At the DFT (LDA) level, Ag1 Cu2 Ti3 in No. 59 shows a mass per unit volume of 7.369 g cm⁻³, a nearest-neighbor distance averaged over all atoms of 2.567 Å, an a of 3.095 Å, a cell parameter along the b axis of 9.283 Å, a c of 5.937 Å and an average Ag-site bond length (13 nearest neighbors) of 2.784 Å. According to DFT (LDA), ordered Sn0.5Si0.5O2 in No. 65 has a mass per unit volume of 5.984 g cm⁻³, a nearest-neighbor distance averaged over all atoms of 1.827 Å, an a of 6.231 Å, a cell parameter along the b axis of 6.385 Å, a c of 2.941 Å and an average Sn-site bond length (6 nearest neighbors) of 2.026 Å. At the DFT-PBE level, Cs1 Hg1 I6 Pd1 Rb1 in No. 131 shows a mass per unit volume of 4.787 g cm⁻³, a nearest-neighbor distance averaged over all atoms of 2.996 Å, an a of 8.639 Å and a c of 11.96 Å. According to DFT-PBE, ZnAl2O4 spinel in No. 227 (uniaxial [001] strain of -1.6%) has a mass per unit volume of 4.476 g cm⁻³, a nearest-neighbor distance averaged over all atoms of 1.925 Å, a shortest Zn–neighbor distance in the first coordination shell of 1.972 Å, a distance from zinc to the furthest atom in its first coordination sphere of 1.972 Å and an average strain perpendicular to the loading direction of 0.570 %. When unstrained ZnAl2O4 (spinel, Fd-3m) is measured, the density is 4.58 g/cm³ (specific gravity). At the PBE+D3(BJ) level, Re1 S2 Se2 Ta1 in No. 187 shows a mass per unit volume of 8.438 g cm⁻³, a nearest-neighbor distance averaged over all atoms of 2.490 Å, an a of 3.332 Å, a c of 12.06 Å and an average Ta-site bond length (6 nearest neighbors) of 2.576 Å. At the DFT-PBE level, isoferroplatinum (Pt3Fe) (remark: not the ground state) shows a mass per unit volume of 17.83 g cm⁻³, a nearest-neighbor distance averaged over all atoms of 2.764 Å, an a of 3.909 Å and an average Pt-site bond length (12 nearest neighbors) of 2.764 Å. As measured, it has a density of 18.41 g/cm³ (isoferroplatinum, calculated from X-ray cell) and a = 3.88 Å (L1_2). According to DFT-PBE, La1 Ni3 Pb2 in No. 191 has a mass per unit volume of 9.938 g cm⁻³, a nearest-neighbor distance averaged over all atoms of 2.780 Å, an a of 5.852 Å, a c of 4.110 Å and an average Ni-site bond length (8 nearest neighbors) of 2.793 Å. According to DFT-PBE, Ag2Ca2SbAs in Pmm2 has a mass per unit volume of 5.397 g cm⁻³, a nearest-neighbor distance averaged over all atoms of 2.815 Å, an a of 4.210 Å, a cell parameter along the b axis of 4.554 Å, a c of 7.905 Å and an average Ag-site bond length (3 nearest neighbors) of 2.633 Å.